Computed values

Ge1Si1 film with hydrogen termination on one side, hydrogen on the other and 1.25×10¹³ added electrons per cm² by VASP (PBE, rigid bands) => Stark shift of the band gap 31 meV, gate-stack CET 1.67 nm
Br|Si3|CH3 at +2% strain with 12×10¹² electrons per cm² by Quantum ESPRESSO (PBE, charged gate) => Stark shift of the band gap 27 meV, gate bias 0.803 V, gate-stack CET 1.45 nm